## Na$_{2}$MnTiS$_{4}$ (P2/m, no. 10)
DFT (r2SCAN) results
computed electronic band gap: 0.00 eV

## Li$_{5}$Si$_{2}$B$_{12}$ (C2, no. 5)
DFT (r2SCAN) results
formation enthalpy: -0.22 eV/atom